DFT results

DFT (r2SCAN) predicts that Hf3Zr (P63/mmc, #194) has a worst-axis resistivity scaling figure of merit ρ0 × λ of 16.6 ×10⁻¹⁶ Ω m². DFT (r2SCAN) predicts that Ni2CuAl (P4/mmm, #123) has a worst-axis resistivity scaling figure of merit ρ0 × λ of 22.7 ×10⁻¹⁶ Ω m². DFT (r2SCAN) gives LaMgRu (Cmce, #64) a worst-axis resistivity scaling figure of merit ρ0 × λ of 39.2 ×10⁻¹⁶ Ω m². DFT (r2SCAN) gives Cr3Mn5 (Cmmm) a worst-axis resistivity scaling figure of merit ρ0 × λ of 12.9 ×10⁻¹⁶ Ω m² and a current spin polarization of 82 %. DFT (r2SCAN) gives Ni2RuGa3 (P4/mmm, #123) a worst-axis resistivity scaling figure of merit ρ0 × λ of 24.7 ×10⁻¹⁶ Ω m². DFT (r2SCAN) gives HfCr2CP (Cmcm, #63) a worst-axis resistivity scaling figure of merit ρ0 × λ of 31.4 ×10⁻¹⁶ Ω m² and a current spin polarization of -28 %. DFT (r2SCAN) gives YTiAu4 (P4/mmm) a worst-axis resistivity scaling figure of merit ρ0 × λ of 53.8 ×10⁻¹⁶ Ω m². DFT (r2SCAN) gives TiNbAu4 (P4/mmm, #123) a worst-axis resistivity scaling figure of merit ρ0 × λ of 12.6 ×10⁻¹⁶ Ω m² and a current spin polarization of -1 %. DFT (r2SCAN) predicts that NbNiB (C2/m, #12) has a worst-axis resistivity scaling figure of merit ρ0 × λ of 16.9 ×10⁻¹⁶ Ω m². r²SCAN+rVV10 gives Ca2BiAs (P4/mmm) a worst-axis resistivity scaling figure of merit ρ0 × λ of 87.0 ×10⁻¹⁶ Ω m². DFT (r2SCAN) gives Mg12RhZn6 (R-3, #148) a worst-axis resistivity scaling figure of merit ρ0 × λ of 21.4 ×10⁻¹⁶ Ω m². DFT (r2SCAN) gives YRu2Sb2 (I4/mmm, #139) a worst-axis resistivity scaling figure of merit ρ0 × λ of 26.9 ×10⁻¹⁶ Ω m². DFT (r2SCAN) gives Mg4TiPt5 (P4/mmm, #123) a worst-axis resistivity scaling figure of merit ρ0 × λ of 14.3 ×10⁻¹⁶ Ω m² and a current spin polarization of -4 %. DFT (r2SCAN) gives Pd7Sb3 (C2/m, #12) a worst-axis resistivity scaling figure of merit ρ0 × λ of 19.1 ×10⁻¹⁶ Ω m². DFT (r2SCAN) predicts that Sc3MgFe (Pmma) has a worst-axis resistivity scaling figure of merit ρ0 × λ of 30.4 ×10⁻¹⁶ Ω m². DFT (r2SCAN) predicts that VCrP2 (P-3m1, #164) has a worst-axis resistivity scaling figure of merit ρ0 × λ of 62.8 ×10⁻¹⁶ Ω m². DFT (r2SCAN) predicts that Mg4Pd5Sn (P4/mmm, #123) has a worst-axis resistivity scaling figure of merit ρ0 × λ of 13.5 ×10⁻¹⁶ Ω m². DFT (r2SCAN) predicts that CaAl (Cmcm) has a worst-axis resistivity scaling figure of merit ρ0 × λ of 41.1 ×10⁻¹⁶ Ω m². DFT (r2SCAN) predicts that MgCrAu14 (P4/mmm) has a worst-axis resistivity scaling figure of merit ρ0 × λ of 12.4 ×10⁻¹⁶ Ω m² and a current spin polarization of -7 %. DFT (r2SCAN) gives TaVAl2 (I4/mmm) a worst-axis resistivity scaling figure of merit ρ0 × λ of 15.4 ×10⁻¹⁶ Ω m². DFT (r2SCAN) predicts that La3Ni4Ge2 (C2/m, #12) has a worst-axis resistivity scaling figure of merit ρ0 × λ of 45.8 ×10⁻¹⁶ Ω m². DFT (r2SCAN) predicts that CrNi9Al2 (P4/mmm) has a worst-axis resistivity scaling figure of merit ρ0 × λ of 33.8 ×10⁻¹⁶ Ω m² and a current spin polarization of -12 %. DFT (r2SCAN) predicts that Rh2ZnSn (P4/mmm, #123) has a worst-axis resistivity scaling figure of merit ρ0 × λ of 22.0 ×10⁻¹⁶ Ω m². DFT (r2SCAN) gives CaGa2Al (Pnma) a worst-axis resistivity scaling figure of merit ρ0 × λ of 75.8 ×10⁻¹⁶ Ω m².